Relaxed structures from a DFT study of AlH(CH3)I adsorbed on Al/Cu-terminated η2-CuAl(001) (axes b < c < a)

They can include metastable forms and reference structures, such as a clean host or a free molecule. Learned potentials proposed many of the starting structures, and made any amorphous part.

A slab (Al61CCu55H4I), relaxed in rev-vdW-DF2 with the first 80 atoms held:
122
Lattice="11.861 0 0 -5.7262 10.3872 0 0 0 30" pbc="T T F"
Al 3.222 1.439 6
Cu 5.719 1.651 6.026
Al -0.295 3.516 6
Cu 2.202 3.728 6.026
Al 8.048 5.594 6
Cu -1.315 5.806 6.026
Al 4.531 7.671 6
Cu 7.028 7.883 6.026
Al 1.013 9.749 6
Cu 3.511 9.961 6.026
Al 8.217 1.863 6.053
Al 4.699 3.94 6.053
Al 1.182 6.018 6.053
Al -2.335 8.095 6.053
Al 6.008 10.173 6.053
Cu 1.074 1.818 7.314
Cu 9.417 3.895 7.314
Cu 5.9 5.973 7.314
Cu 2.382 8.05 7.314
Cu -1.135 10.128 7.314
Cu 10.333 1.429 7.399
Cu 6.815 3.507 7.399
Cu 3.298 5.584 7.399
Cu -0.219 7.662 7.399
Cu -3.737 9.739 7.399
Al 5.745 1.694 8.638
Al 2.228 3.772 8.638
Al -1.29 5.849 8.638
Al 7.054 7.926 8.638
Al 3.536 10.004 8.638
Al 2.954 0.985 8.86
Al -0.563 3.063 8.86
Al 7.78 5.14 8.86
Al 4.263 7.217 8.86
Al 0.745 9.295 8.86
Al 0.163 0.276 9.083
Al 8.507 2.353 9.083
Al 4.989 4.431 9.083
Al 1.472 6.508 9.083
Al -2.046 8.586 9.083
Cu 7.436 0.541 10.321
Cu 3.919 2.618 10.321
Cu 0.401 4.696 10.321
Cu -3.116 6.773 10.321
Cu 5.227 8.851 10.321
Cu 4.834 0.152 10.406
Cu 1.317 2.229 10.406
Cu -2.201 4.307 10.406
Cu 6.143 6.384 10.406
Cu 2.625 8.462 10.406
Al 9.552 0.107 11.668
Cu 0.189 0.319 11.694
Al 2.686 0.531 11.72
Al 6.035 2.185 11.668
Cu 8.532 2.397 11.694
Al -0.832 2.608 11.72
Al 2.517 4.262 11.668
Cu 5.015 4.474 11.694
Al 7.512 4.686 11.72
Al -1 6.34 11.668
Cu 1.497 6.551 11.694
Al 3.995 6.763 11.72
Al -4.518 8.417 11.668
Cu -2.02 8.629 11.694
Al 0.477 8.841 11.72
Cu 7.404 0.486 12.982
Cu 3.886 2.564 12.982
Cu 0.369 4.641 12.982
Cu -3.148 6.718 12.982
Cu 5.195 8.796 12.982
Cu 4.802 0.097 13.067
Cu 1.284 2.175 13.067
Cu -2.233 4.252 13.067
Cu 6.111 6.33 13.067
Cu 2.593 8.407 13.067
Al 0.214 0.362 14.305
Al 8.557 2.44 14.305
Al 5.04 4.517 14.305
Al 1.523 6.595 14.305
Al -1.995 8.672 14.305
Al 5.794 1.738 14.547
Al 2.245 3.835 14.547
Al -1.246 5.925 14.53
Al 7.093 7.996 14.535
Al 3.577 10.079 14.535
Al 2.979 1.021 14.746
Al -0.563 3.122 14.742
Al 7.811 5.196 14.751
Al 4.298 7.268 14.763
Al 0.795 9.334 14.75
Cu -3.815 9.605 16.048
Cu 10.264 1.291 16.078
Cu 4.166 3.036 16.089
Cu 6.73 3.375 16.051
Cu 3.221 5.437 16.085
Cu -0.308 7.54 16.077
Cu 7.681 1.006 16.208
Cu 0.677 5.146 16.197
Cu -2.85 7.223 16.189
Cu 5.494 9.303 16.201
Al 0.63 1.034 17.139
Al 8.946 3.084 17.105
Al 1.895 7.254 17.11
Al -1.617 9.341 17.146
Cu 3.059 1.138 17.243
Cu -0.443 3.226 17.239
Al 5.407 5.126 17.151
Cu 7.876 5.3 17.251
Al -1.505 5.464 17.31
Cu 4.356 7.377 17.266
Al 6.825 7.538 17.311
Cu 0.823 9.49 17.253
Al 3.299 9.633 17.308
Al 5.526 1.4 17.491
Al 2.057 3.476 17.463
H 2.504 3.627 19.141
Al 3.051 1.956 19.481
I 5.669 2.521 20.061
H 1.078 1.312 20.98
C 2.166 1.378 21.134
H 2.528 0.384 21.437
H 2.355 2.078 21.962

A slab (Al61CCu55H4I), relaxed in rev-vdW-DF2 with the first 80 atoms held:
122
Lattice="11.861 0 0 -5.7262 10.3872 0 0 0 30" pbc="T T F"
Al 3.222 1.439 6
Cu 5.719 1.651 6.026
Al -0.295 3.516 6
Cu 2.202 3.728 6.026
Al 8.048 5.594 6
Cu -1.315 5.806 6.026
Al 4.531 7.671 6
Cu 7.028 7.883 6.026
Al 1.013 9.749 6
Cu 3.511 9.961 6.026
Al 8.217 1.863 6.053
Al 4.699 3.94 6.053
Al 1.182 6.018 6.053
Al -2.335 8.095 6.053
Al 6.008 10.173 6.053
Cu 1.074 1.818 7.314
Cu 9.417 3.895 7.314
Cu 5.9 5.973 7.314
Cu 2.382 8.05 7.314
Cu -1.135 10.128 7.314
Cu 10.333 1.429 7.399
Cu 6.815 3.507 7.399
Cu 3.298 5.584 7.399
Cu -0.219 7.662 7.399
Cu -3.737 9.739 7.399
Al 5.745 1.694 8.638
Al 2.228 3.772 8.638
Al -1.29 5.849 8.638
Al 7.054 7.926 8.638
Al 3.536 10.004 8.638
Al 2.954 0.985 8.86
Al -0.563 3.063 8.86
Al 7.78 5.14 8.86
Al 4.263 7.217 8.86
Al 0.745 9.295 8.86
Al 0.163 0.276 9.083
Al 8.507 2.353 9.083
Al 4.989 4.431 9.083
Al 1.472 6.508 9.083
Al -2.046 8.586 9.083
Cu 7.436 0.541 10.321
Cu 3.919 2.618 10.321
Cu 0.401 4.696 10.321
Cu -3.116 6.773 10.321
Cu 5.227 8.851 10.321
Cu 4.834 0.152 10.406
Cu 1.317 2.229 10.406
Cu -2.201 4.307 10.406
Cu 6.143 6.384 10.406
Cu 2.625 8.462 10.406
Al 9.552 0.107 11.668
Cu 0.189 0.319 11.694
Al 2.686 0.531 11.72
Al 6.035 2.185 11.668
Cu 8.532 2.397 11.694
Al -0.832 2.608 11.72
Al 2.517 4.262 11.668
Cu 5.015 4.474 11.694
Al 7.512 4.686 11.72
Al -1 6.34 11.668
Cu 1.497 6.551 11.694
Al 3.995 6.763 11.72
Al -4.518 8.417 11.668
Cu -2.02 8.629 11.694
Al 0.477 8.841 11.72
Cu 7.404 0.486 12.982
Cu 3.886 2.564 12.982
Cu 0.369 4.641 12.982
Cu -3.148 6.718 12.982
Cu 5.195 8.796 12.982
Cu 4.802 0.097 13.067
Cu 1.284 2.175 13.067
Cu -2.233 4.252 13.067
Cu 6.111 6.33 13.067
Cu 2.593 8.407 13.067
Al 0.214 0.362 14.305
Al 8.557 2.44 14.305
Al 5.04 4.517 14.305
Al 1.523 6.595 14.305
Al -1.995 8.672 14.305
Al 5.779 1.765 14.524
Al 2.264 3.837 14.539
Al -1.249 5.918 14.527
Al 7.113 7.99 14.515
Al 3.56 10.077 14.532
Al 2.977 1.031 14.738
Al 0.74 9.345 14.73
Al -0.535 3.109 14.759
Al 7.815 5.192 14.756
Al 4.313 7.253 14.776
Cu 10.277 1.261 16.098
Cu 6.732 3.369 16.064
Cu 3.219 5.45 16.074
Cu -0.297 7.509 16.073
Cu 5.454 9.27 16.073
Cu -3.847 9.61 16.062
Cu 7.69 0.978 16.16
Cu 4.173 3.055 16.172
Cu 0.67 5.13 16.198
Cu -2.865 7.215 16.198
Al 8.929 3.054 17.118
Al 5.408 5.136 17.138
Al -1.636 9.294 17.108
Cu 3.043 1.127 17.224
Al 1.923 7.253 17.152
Cu 0.824 9.446 17.218
Al 5.518 1.299 17.298
Cu -0.472 3.187 17.26
Al 1.968 3.321 17.284
Cu 7.864 5.295 17.261
Al -1.523 5.44 17.292
Cu 4.377 7.374 17.311
Al 6.81 7.552 17.324
Al 0.539 0.868 17.394
Al 3.294 9.685 17.408
H 3.664 9.936 19.067
Al 4.608 8.479 19.452
I -5.204 10.224 19.992
H 3.075 7.27 21.11
C 4.051 7.771 21.198
H 4.778 7.028 21.559
H 3.969 8.567 21.953

A slab (Al61CCu55H4I), relaxed in rev-vdW-DF2 with the first 80 atoms held:
122
Lattice="11.861 0 0 -5.7262 10.3872 0 0 0 30" pbc="T T F"
Al 3.222 1.439 6
Cu 5.719 1.651 6.026
Al -0.295 3.516 6
Cu 2.202 3.728 6.026
Al 8.048 5.594 6
Cu -1.315 5.806 6.026
Al 4.531 7.671 6
Cu 7.028 7.883 6.026
Al 1.013 9.749 6
Cu 3.511 9.961 6.026
Al 8.217 1.863 6.053
Al 4.699 3.94 6.053
Al 1.182 6.018 6.053
Al -2.335 8.095 6.053
Al 6.008 10.173 6.053
Cu 1.074 1.818 7.314
Cu 9.417 3.895 7.314
Cu 5.9 5.973 7.314
Cu 2.382 8.05 7.314
Cu -1.135 10.128 7.314
Cu 10.333 1.429 7.399
Cu 6.815 3.507 7.399
Cu 3.298 5.584 7.399
Cu -0.219 7.662 7.399
Cu -3.737 9.739 7.399
Al 5.745 1.694 8.638
Al 2.228 3.772 8.638
Al -1.29 5.849 8.638
Al 7.054 7.926 8.638
Al 3.536 10.004 8.638
Al 2.954 0.985 8.86
Al -0.563 3.063 8.86
Al 7.78 5.14 8.86
Al 4.263 7.217 8.86
Al 0.745 9.295 8.86
Al 0.163 0.276 9.083
Al 8.507 2.353 9.083
Al 4.989 4.431 9.083
Al 1.472 6.508 9.083
Al -2.046 8.586 9.083
Cu 7.436 0.541 10.321
Cu 3.919 2.618 10.321
Cu 0.401 4.696 10.321
Cu -3.116 6.773 10.321
Cu 5.227 8.851 10.321
Cu 4.834 0.152 10.406
Cu 1.317 2.229 10.406
Cu -2.201 4.307 10.406
Cu 6.143 6.384 10.406
Cu 2.625 8.462 10.406
Al 9.552 0.107 11.668
Cu 0.189 0.319 11.694
Al 2.686 0.531 11.72
Al 6.035 2.185 11.668
Cu 8.532 2.397 11.694
Al -0.832 2.608 11.72
Al 2.517 4.262 11.668
Cu 5.015 4.474 11.694
Al 7.512 4.686 11.72
Al -1 6.34 11.668
Cu 1.497 6.551 11.694
Al 3.995 6.763 11.72
Al -4.518 8.417 11.668
Cu -2.02 8.629 11.694
Al 0.477 8.841 11.72
Cu 7.404 0.486 12.982
Cu 3.886 2.564 12.982
Cu 0.369 4.641 12.982
Cu -3.148 6.718 12.982
Cu 5.195 8.796 12.982
Cu 4.802 0.097 13.067
Cu 1.284 2.175 13.067
Cu -2.233 4.252 13.067
Cu 6.111 6.33 13.067
Cu 2.593 8.407 13.067
Al 0.214 0.362 14.305
Al 8.557 2.44 14.305
Al 5.04 4.517 14.305
Al 1.523 6.595 14.305
Al -1.995 8.672 14.305
Al 5.805 1.757 14.51
Al 2.251 3.858 14.507
Al -1.247 5.92 14.529
Al 7.097 7.992 14.524
Al 3.574 10.08 14.525
Al 2.984 1.033 14.753
Al -0.534 3.106 14.756
Al 7.811 5.193 14.767
Al 4.284 7.264 14.75
Al 0.773 9.34 14.752
Cu -3.816 9.606 16.041
Cu 10.28 1.263 16.095
Cu 4.167 3.041 16.107
Cu 6.726 3.358 16.081
Cu 3.209 5.435 16.075
Cu -0.332 7.53 16.09
Cu 5.481 9.268 16.127
Cu 7.689 0.973 16.182
Cu 0.656 5.121 16.183
Cu -2.872 7.208 16.17
Al 8.936 3.053 17.114
Al 5.409 5.147 17.124
Al 1.881 7.223 17.111
Cu 3.036 1.145 17.244
Al 5.461 1.24 17.26
Cu -0.462 3.177 17.257
Al 1.976 3.322 17.275
Cu 7.868 5.291 17.27
Al -1.519 5.442 17.299
Cu 4.35 7.367 17.251
Al 6.83 7.565 17.324
Cu 0.804 9.44 17.251
Al 3.298 9.608 17.297
Al 0.556 0.859 17.409
Al -1.716 9.182 17.405
H -2.13 9.03 19.1
Al 3.098 0.315 19.479
I -5.28 10.273 20.04
H 5.079 0.857 21.017
C 3.986 0.83 21.151
H 3.659 1.832 21.469
H 3.758 0.123 21.962

A slab (Al61CCu55H4I), relaxed in rev-vdW-DF2 with the first 80 atoms held:
122
Lattice="11.861 0 0 -5.7262 10.3872 0 0 0 30" pbc="T T F"
Al 3.222 1.439 6
Cu 5.719 1.651 6.026
Al -0.295 3.516 6
Cu 2.202 3.728 6.026
Al 8.048 5.594 6
Cu -1.315 5.806 6.026
Al 4.531 7.671 6
Cu 7.028 7.883 6.026
Al 1.013 9.749 6
Cu 3.511 9.961 6.026
Al 8.217 1.863 6.053
Al 4.699 3.94 6.053
Al 1.182 6.018 6.053
Al -2.335 8.095 6.053
Al 6.008 10.173 6.053
Cu 1.074 1.818 7.314
Cu 9.417 3.895 7.314
Cu 5.9 5.973 7.314
Cu 2.382 8.05 7.314
Cu -1.135 10.128 7.314
Cu 10.333 1.429 7.399
Cu 6.815 3.507 7.399
Cu 3.298 5.584 7.399
Cu -0.219 7.662 7.399
Cu -3.737 9.739 7.399
Al 5.745 1.694 8.638
Al 2.228 3.772 8.638
Al -1.29 5.849 8.638
Al 7.054 7.926 8.638
Al 3.536 10.004 8.638
Al 2.954 0.985 8.86
Al -0.563 3.063 8.86
Al 7.78 5.14 8.86
Al 4.263 7.217 8.86
Al 0.745 9.295 8.86
Al 0.163 0.276 9.083
Al 8.507 2.353 9.083
Al 4.989 4.431 9.083
Al 1.472 6.508 9.083
Al -2.046 8.586 9.083
Cu 7.436 0.541 10.321
Cu 3.919 2.618 10.321
Cu 0.401 4.696 10.321
Cu -3.116 6.773 10.321
Cu 5.227 8.851 10.321
Cu 4.834 0.152 10.406
Cu 1.317 2.229 10.406
Cu -2.201 4.307 10.406
Cu 6.143 6.384 10.406
Cu 2.625 8.462 10.406
Al 9.552 0.107 11.668
Cu 0.189 0.319 11.694
Al 2.686 0.531 11.72
Al 6.035 2.185 11.668
Cu 8.532 2.397 11.694
Al -0.832 2.608 11.72
Al 2.517 4.262 11.668
Cu 5.015 4.474 11.694
Al 7.512 4.686 11.72
Al -1 6.34 11.668
Cu 1.497 6.551 11.694
Al 3.995 6.763 11.72
Al -4.518 8.417 11.668
Cu -2.02 8.629 11.694
Al 0.477 8.841 11.72
Cu 7.404 0.486 12.982
Cu 3.886 2.564 12.982
Cu 0.369 4.641 12.982
Cu -3.148 6.718 12.982
Cu 5.195 8.796 12.982
Cu 4.802 0.097 13.067
Cu 1.284 2.175 13.067
Cu -2.233 4.252 13.067
Cu 6.111 6.33 13.067
Cu 2.593 8.407 13.067
Al 0.214 0.362 14.305
Al 8.557 2.44 14.305
Al 5.04 4.517 14.305
Al 1.523 6.595 14.305
Al -1.995 8.672 14.305
Al 5.804 1.758 14.515
Al 2.251 3.845 14.532
Al -1.255 5.919 14.524
Al 7.09 7.992 14.539
Al 3.577 10.072 14.527
Al -0.568 3.112 14.73
Al 7.803 5.186 14.738
Al 3.004 1.021 14.776
Al 4.291 7.264 14.759
Al 0.78 9.347 14.756
Cu 10.255 1.277 16.073
Cu 4.146 3.037 16.073
Cu 6.706 3.378 16.062
Cu 3.243 5.416 16.098
Cu -0.303 7.524 16.064
Cu -3.816 9.605 16.074
Cu 7.687 0.982 16.198
Cu 0.655 5.133 16.16
Cu -2.862 7.21 16.172
Cu 5.496 9.285 16.198
Al 8.917 3.062 17.108
Al 1.894 7.209 17.118
Al -1.627 9.291 17.138
Al 0.614 1.021 17.152
Cu -0.484 3.214 17.218
Cu 7.87 5.282 17.223
Cu 3.069 1.141 17.311
Al 5.502 1.32 17.323
Al -1.517 5.454 17.298
Cu 4.354 7.342 17.26
Al 6.795 7.476 17.284
Cu 0.83 9.45 17.261
Al 3.303 9.595 17.292
Al 1.985 3.453 17.409
Al 5.365 5.024 17.394
H 2.356 3.704 19.068
Al 3.302 2.248 19.452
I 5.349 3.995 19.992
H 1.781 1.027 21.114
C 2.752 1.54 21.2
H 3.487 0.806 21.564
H 2.662 2.337 21.953

A slab (Al61CCu55H4I), relaxed in rev-vdW-DF2 with the first 80 atoms held:
122
Lattice="11.861 0 0 -5.7262 10.3872 0 0 0 30" pbc="T T F"
Al 3.222 1.439 6
Cu 5.719 1.651 6.026
Al -0.295 3.516 6
Cu 2.202 3.728 6.026
Al 8.048 5.594 6
Cu -1.315 5.806 6.026
Al 4.531 7.671 6
Cu 7.028 7.883 6.026
Al 1.013 9.749 6
Cu 3.511 9.961 6.026
Al 8.217 1.863 6.053
Al 4.699 3.94 6.053
Al 1.182 6.018 6.053
Al -2.335 8.095 6.053
Al 6.008 10.173 6.053
Cu 1.074 1.818 7.314
Cu 9.417 3.895 7.314
Cu 5.9 5.973 7.314
Cu 2.382 8.05 7.314
Cu -1.135 10.128 7.314
Cu 10.333 1.429 7.399
Cu 6.815 3.507 7.399
Cu 3.298 5.584 7.399
Cu -0.219 7.662 7.399
Cu -3.737 9.739 7.399
Al 5.745 1.694 8.638
Al 2.228 3.772 8.638
Al -1.29 5.849 8.638
Al 7.054 7.926 8.638
Al 3.536 10.004 8.638
Al 2.954 0.985 8.86
Al -0.563 3.063 8.86
Al 7.78 5.14 8.86
Al 4.263 7.217 8.86
Al 0.745 9.295 8.86
Al 0.163 0.276 9.083
Al 8.507 2.353 9.083
Al 4.989 4.431 9.083
Al 1.472 6.508 9.083
Al -2.046 8.586 9.083
Cu 7.436 0.541 10.321
Cu 3.919 2.618 10.321
Cu 0.401 4.696 10.321
Cu -3.116 6.773 10.321
Cu 5.227 8.851 10.321
Cu 4.834 0.152 10.406
Cu 1.317 2.229 10.406
Cu -2.201 4.307 10.406
Cu 6.143 6.384 10.406
Cu 2.625 8.462 10.406
Al 9.552 0.107 11.668
Cu 0.189 0.319 11.694
Al 2.686 0.531 11.72
Al 6.035 2.185 11.668
Cu 8.532 2.397 11.694
Al -0.832 2.608 11.72
Al 2.517 4.262 11.668
Cu 5.015 4.474 11.694
Al 7.512 4.686 11.72
Al -1 6.34 11.668
Cu 1.497 6.551 11.694
Al 3.995 6.763 11.72
Al -4.518 8.417 11.668
Cu -2.02 8.629 11.694
Al 0.477 8.841 11.72
Cu 7.404 0.486 12.982
Cu 3.886 2.564 12.982
Cu 0.369 4.641 12.982
Cu -3.148 6.718 12.982
Cu 5.195 8.796 12.982
Cu 4.802 0.097 13.067
Cu 1.284 2.175 13.067
Cu -2.233 4.252 13.067
Cu 6.111 6.33 13.067
Cu 2.593 8.407 13.067
Al 0.214 0.362 14.305
Al 8.557 2.44 14.305
Al 5.04 4.517 14.305
Al 1.523 6.595 14.305
Al -1.995 8.672 14.305
Al 5.788 1.758 14.533
Al -1.256 5.912 14.533
Al 7.1 7.991 14.531
Al 3.567 10.071 14.536
Al 2.258 3.825 14.573
Al 2.997 1.01 14.737
Al -0.564 3.111 14.733
Al 7.807 5.191 14.729
Al 0.776 9.353 14.747
Al 4.296 7.269 14.795
Cu 6.74 3.38 16.046
Cu 10.263 1.279 16.073
Cu 4.17 3.052 16.14
Cu -0.316 7.54 16.052
Cu -3.83 9.604 16.079
Cu 7.7 1 16.195
Cu 0.678 5.133 16.164
Cu 3.25 5.42 16.155
Cu -2.848 7.227 16.186
Cu 5.476 9.261 16.183
Al 1.898 7.327 16.991
Al 8.941 3.075 17.107
Al -1.619 9.324 17.119
Al 0.596 1.006 17.15
Cu 3.047 1.149 17.236
Cu -0.463 3.221 17.227
Cu 7.918 5.297 17.22
Al 5.51 1.358 17.335
Al -1.482 5.471 17.318
Al 6.806 7.491 17.291
Cu 0.829 9.498 17.252
Al 3.322 9.635 17.341
Al 5.476 5.045 17.352
Cu 4.347 7.335 17.354
Al 2.019 3.407 17.456
H 2.402 4.098 18.963
Al 3.178 5.653 18.975
H 1.138 6.914 19.989
I 5.322 4.417 20.091
C 2.123 6.588 20.36
H 2.663 7.479 20.713
H 1.959 5.907 21.21
